formula, symmetry, case, theory, remark, result
nickel niobium nitride (NiNb2N3), "P-62m, no. 189", -, DFT-r2SCAN, the magnetic order is undecided, net spin moment 0.1 μ_B/atom
WNF, P21/c, -, DFT-r2SCAN, -, net spin moment 0.0 μ_B/atom
Ag2 As4 Si1 Zn3, "Pmma, no. 51", -, r2SCAN+rVV10, -, ρ 6.09 g/cm³; energy above the convex hull of competing phases 53 meV/atom; cohesive energy 2.98 eV atom⁻¹; electronic DOS g(EF) 0.13 per eV per atom
sodium titanium nitride (NaTi3N4), "R-3m, no. 166", -, DFT-r2SCAN, -, net spin moment 0.0 μ_B/atom
copper gold chromium oxide (CuAuCrO5), "Cmc2_1, no. 36", -, r2SCAN+U, -, largest atom-resolved magnetic moment 0.85 μ_B; saturation magnetization 0.00 T; magnetic energy difference ΔE = E_other − EFM (lowest-energy other order) -16 meV per magnetic atom
La2HfO5, Cmc21, -, derived from the RPA on the volume (on r2SCAN's orbitals), -, density calculated in the random-phase approximation 7.87 g/cm³
intermetallic Sr2CoPd6, "Fm-3m, no. 225", -, DFT-r2SCAN, the magnetic order is undecided, largest atom-resolved magnetic moment 2.35 μ_B; saturation magnetization 0.00 T; abs((N_↑ − N_↓)/(N_↑ + N_↓)) at EF 0.00 %; magnetic energy difference ΔE = E_other − EFM (lowest-energy other order) -2 meV per magnetic atom
indium zirconium titanium nitride (InZr2TiN5), "Cm, no. 8", -, DFT-r2SCAN, -, formation energy per atom -1.3 eV atom⁻¹
rhombohedral holmium oxide fluoride, -, -, DFT-HSE06, 4f levels left out, calculated electronic band gap 6.8 eV
cadmium manganese sulfide (CdMn2S3), "Cc, no. 9", -, DFT-HSE06, -, calculated electronic band gap 2.9 eV
chalcopyrite ZnGeSb2(100) surface, "I-42d, no. 122", -, DFT-r2SCAN, -, surface formation energy 0.6 J/m^2
intermetallic Ti3Mn4Al(110) surface, "P4/mmm, no. 123", -, DFT-r2SCAN, -, surface formation energy 1.7 J/m^2
titanium vanadium nitride (Ti2VN4), "Fd-3m, no. 227", -, DFT-r2SCAN, -, K0 259 GPa
CoSbO3, P21/c, -, r2SCAN+U+rVV10, -, V/N 12 Å³/atom
Cd4 Na3 S8 Sb1, "P-43m, no. 215", -, DFT-HSE06, -, calculated smallest direct gap 1.57 eV; calculated E_gap with SO coupling 1.55 eV
F2 N1 Re1 Se1 Y1, "R-3m, no. 166", -, r2SCAN+rVV10, -, net spin moment 0.0 μ_B/atom
Be1 C1 N2, "I-4m2, no. 119", -, DFT-r2SCAN, -, ρ 2.15 g/cm³; energy above the convex hull of competing phases 57 meV/atom; cohesive energy 5.79 eV atom⁻¹
bismuth gold oxide (BiAuO2), "P2_1/m, no. 11", -, DFT-HSE06, -, calculated electronic band gap 1.9 eV
intermetallic Ti2NbSn, "P4_2/mmc, no. 131", -, DFT-r2SCAN, the magnetic order is undecided, net spin moment 0.4 μ_B/atom
Sr3Co2O5(OH)2·2H2O, C2, -, r2SCAN+U+rVV10, -, largest atom-resolved magnetic moment 2.79 μ_B; saturation magnetization 0.00 T
magnesium oxide (Mg5O3), "I4/mmm, no. 139", -, DFT-r2SCAN, -, V/N 12 Å³/atom
Re2BrCl7, P21/c, -, r2SCAN+rVV10, -, net spin moment 0.0 μ_B/atom
BaGdO, P4/nmm, -, DFT-r2SCAN, -, V/N 35 Å³/atom
Ru3V2O10, P42/mnm, -, r2SCAN+rVV10, -, largest atom-resolved magnetic moment 0.97 μ_B; saturation magnetization 0.00 T; abs((N_↑ − N_↓)/(N_↑ + N_↓)) at EF 0.00 %; magnetic energy difference ΔE = E_other − EFM (lowest-energy other order) -7 meV per magnetic atom
P2 Ru2 S1, "P2_1/c, no. 14", -, r2SCAN+rVV10, -, calculated smallest direct gap 0.41 eV
lanthanum molybdenum sulfide (La3MoS6), "Pnnm, no. 58", -, HSE06+D3, -, calculated smallest direct gap 1.20 eV; ρ 5.37 g/cm³
HgZnAs4, P1, -, DFT-HSE06, -, calculated electronic band gap 0.5 eV
cerium thulium oxide (CeTm2O4), "C2/m, no. 12", -, r2SCAN+U, -, V/N 15 Å³/atom
Mg15Ni7Al8O15, P4/mmm, -, DFT-PBEsol, -, G 108 GPa; E-modulus 264 GPa
intermetallic MnFe5, "F-43m, no. 216", "double counting: fixed, bands: r2scan, kelvin: 600", r2SCAN+DMFT at 600 K with a fixed double counting, -, "magnetic-ion character at the poorer band edge in DMFT, set to 0 if gapless or if a wide band determines the gap 0.00 %; site-averaged persistent magnetic moment μ_Mn in DMFT 2.68 μ_B"
GaMoO4, P21/c, -, r2SCAN+U, -, ρ 5.98 g/cm³; energy above the convex hull of competing phases 47 meV/atom
niobium nitride (Nb2N3), "Fddd, no. 70", -, DFT-r2SCAN, -, V/N 12 Å³/atom